formula & symmetry & system & theory & remark & result \\
\hline
triclinic Au1 Br3 & P-1, #2 & external pressure of 3 GPa & r2SCAN+D3(BJ) & - & wavenumber of the lowest-lying optical phonon at the Brillouin zone centre (negative if imaginary) 44.26 cm-1 \\
rhombohedral C4 Mo3 Ti4 W1 & R3m, #160 & - & PET-MAD-S 1.6 (machine-learned potential) & without LO-TO splitting & highest-frequency Γ mode without LO–TO splitting 752 cm-1 \\
monoclinic Al1 Ca1 Ga1 La1 Si2 & C2/m, #12 & - & PET-OMAD-S (machine-learned potential) & - & transverse acoustic velocity vT in polycrystalline form 3.030 km s⁻¹; θD^el 358.6 K \\
rhombohedral Mg4 O5 Zn1 & R-3m, #166 & - & r2SCAN & - & mean phonon thermal conductivity κph at a temperature of 300 K 15.18 W/m-K; lattice thermal conductivity perpendicular to the c axis at 300 K 18.46 W/m-K; c-axis lattice thermal conductivity at 300 K 8.596 W/m-K; Tr(κL)/3 at 300 K with zero isotopic mass variance 16.00 W/m-K \\
CsCaH2F & P4/mmm & - & SOGGA & - & formation enthalpy -1.41 eV per atom \\
trigonal Al1 As3 Ga3 P1 & P3m1, #156 & -2% isotropic strain within the (0001) plane & PBEsol & without LO-TO splitting & highest-frequency Γ mode without LO–TO splitting 385 cm-1 \\
tetragonal La1 Nb1 O4 & P4/nbm, #125 & - & SevenNet-0 (machine-learned potential) & - & wavenumber of the lowest-lying optical phonon at the Brillouin zone centre (negative if imaginary) 39.76 cm-1 \\
rhombohedral Al4 As1 In1 Sb4 & R3m, #160 & - & r2SCAN & - & density 4.465 g/cm^3; ⟨dNN⟩ 2.628 Å; length of lattice vector a 4.352 Å; cell parameter along the c axis 53.38 Å; mean bond length between the Sb site and its 4 nearest neighbours 2.693 Å \\
Li2AlGaS3Se & P1 & - & r2SCAN+D3(BJ)-ATM & - & mean atomic volume 20.4 Å³/atom \\
cubic Cu6 O8 Si1 & F-43m, #216 & - & MACE-MPA-0 (machine-learned potential) & - & formation enthalpy -0.73 eV per atom \\
monoclinic S1 Sc4 Se3 Te2 & C2, #5 & -2% isotropic strain within the (010) plane & r2SCAN & without LO-TO splitting & highest-frequency Γ mode without LO–TO splitting 311 cm-1 \\
orthorhombic C2 Nb1 Ti1 & Pmmn, #59 & at the lattice parameters of ZrTiC2 & r2SCAN & - & DOS within ~0.2 eV of EF 0.331 states/eV per atom \\